SnAg2STe2 [P3m1], keeping the In2SnSTe2 lattice
functional: r²SCAN-L
remark: doubtful: it relaxed to a cell whose proportions differ from the given one's by over 8%
density of electronic states g(E) within roughly 0.2 eV on either side of the Fermi level: 0.632 states/eV per atom

Y3Tl [Pm-3m]
functional: HISS
density of electronic states g(E) within roughly 0.2 eV on either side of the Fermi level: 1.487 states/eV per atom
mean Fermi velocity ⟨vF⟩: 2.519 10⁵ m/s
arithmetic mean of the Voigt and Reuss shear moduli: 18.57 GPa
Hill-averaged Young's modulus: 48.70 GPa
elastic stiffness coefficient c11: 63.12 GPa
elastic stiffness coefficient c12: 33.01 GPa

Co4Ir [C2/m]
functional: PBEsol
density of electronic states g(E) within roughly 0.2 eV on either side of the Fermi level: 1.490 states/eV per atom
spin polarization near EF: -21.09 %
largest local magnetic moment (spin contribution): 1.506 μ_B

CoRu2Si [F-43m], keeping the Fe2CoSi lattice
functional: optB88-vdW
density of electronic states g(E) within roughly 0.2 eV on either side of the Fermi level: 1.215 states/eV per atom
mean Fermi velocity ⟨vF⟩: 2.101 10⁵ m/s
spin polarization near EF: -38.75 %
largest local magnetic moment (spin contribution): 0.982 μ_B

ordered Zr0.8Ti0.2Mg [P4/mmm], +1% (001) biaxial strain
functional: TASK
density of electronic states g(E) within roughly 0.2 eV on either side of the Fermi level: 0.533 states/eV per atom

HfSb [P2_13]
functional: HSE06
density of electronic states g(E) within roughly 0.2 eV on either side of the Fermi level: 0.304 states/eV per atom
arithmetic mean of the Voigt and Reuss shear moduli: 65.44 GPa
Hill-averaged Young's modulus: 166.2 GPa
elastic stiffness coefficient c11: 237.9 GPa
elastic stiffness coefficient c12: 61.32 GPa
elastic stiffness coefficient c44: 53.48 GPa

Ta5TiGe3 [R3], +1.6% (0001) biaxial strain
functional: LDA
density of electronic states g(E) within roughly 0.2 eV on either side of the Fermi level: 0.488 states/eV per atom

LaNiRhSn2 [P4/nmm], -4.5% biaxial strain in the (001) plane
functional: LDA
remark: doubtful
density of electronic states g(E) within roughly 0.2 eV on either side of the Fermi level: 0.560 states/eV per atom

PdCoFe2 [P-6m2]
functional: PBEsol
density of electronic states g(E) within roughly 0.2 eV on either side of the Fermi level: 1.096 states/eV per atom
mean Fermi velocity ⟨vF⟩: 2.424 10⁵ m/s
spin polarization near EF: -68.84 %
largest local magnetic moment (spin contribution): 2.671 μ_B

Mn3IrN [Pm-3m]
functional: r2SCAN
remark: not the ground state; doubtful
density of electronic states g(E) within roughly 0.2 eV on either side of the Fermi level: 1.266 states/eV per atom

W3Zr2Nb3 [Immm]
functional: HSE06
density of electronic states g(E) within roughly 0.2 eV on either side of the Fermi level: 0.770 states/eV per atom

LaSr4Ba [Amm2]
functional: PBEsol
density of electronic states g(E) within roughly 0.2 eV on either side of the Fermi level: 1.543 states/eV per atom